rev-vdW-DF2 gives AlGa3Te2SSe (Cm) a ΔE_mix vs. P3m1 AlGa3Te3Se and P3m1 AlGa3S3Se of 20.15 meV atom⁻¹.